First-principles data

Calculations on orthorhombic LaCN₂F (space group Cmcm) with r²SCAN yield a Hill shear modulus of 42.26 GPa, a modulus of elasticity (Hill average) of 111.9 GPa, a Poisson's ratio (Voigt–Reuss–Hill average) of 0.324, a polycrystalline longitudinal sound velocity of 5.710 km/s and a transverse sound velocity vt of the polycrystalline aggregate of 2.917 km/s.
Calculations on monoclinic Ag₂CS₃ (space group P2₁/m) with rVV10 (remark: doubtful: the gap is so narrow that the bands may be crossed or inverted) yield a calculated E_gap of 0.1 eV.
Calculations on In3Al2As5 (space group R3m) (at 4 GPa) with DFT-LDA yield a calculated E_gap of 0.5 eV.
Calculations on tetragonal LaN₂ (space group I4/mmm) with HSE yield a density of electronic states g(E) within roughly 0.2 eV on either side of the Fermi level of 0.506 states/eV per atom and a mean magnitude of the group velocity on the Fermi surface of 5.676 10⁵ m/s.
With SevenNet-0 (machine-learned potential), we obtain for rhombohedral SrClBr (space group R3̄m) (lattice fixed to that of BaClBr) (remark: without LO-TO splitting) a highest phonon wavenumber at q = 0 (without LO–TO splitting) of 154 cm-1.
With BLYP, we obtain for monoclinic CaCu₂Sn₂ (space group C2/m) (-0.5% [001] uniaxial strain) an atomic volume of 23 Å^3/atom.
With GGA-PBEsol, we obtain for monoclinic Nb₆Pt₃CuNi₂ (space group C2/m) a bulk modulus B of 227 GPa.
With PET-OMAD-S (machine-learned potential), we obtain for rhombohedral CdAlAsS (space group R3m) (remark: without LO-TO splitting) a highest phonon wavenumber at q = 0 (without LO–TO splitting) of 408 cm-1.
With r²SCAN, we obtain for BaHfBi2 (space group R-3m) (+2% biaxial strain in the (0001) plane) (remark: without LO-TO splitting) a highest phonon wavenumber at q = 0 (without LO–TO splitting) of 119 cm-1.
With r²SCAN, we obtain for trigonal ordered Mg₀.₅Hg₀.₅BeTe₂ (space group P3m1) (lattice fixed to that of CdHgBe₂Te₄) a minimum optical phonon frequency ω_min at the Γ point (imaginary modes negative) of 21.77 cm-1.
Calculations on triclinic Ca₄HfGe₃O₁₂ (space group P1̄) with GGA-PBEsol (remark: without LO-TO splitting) yield a highest phonon wavenumber at q = 0 (without LO–TO splitting) of 817 cm-1.
With MACE-MPA-0 (machine-learned potential), we obtain for tetragonal LaEr₂Ga (space group P4/mmm) an atomic volume of 28 Å^3/atom.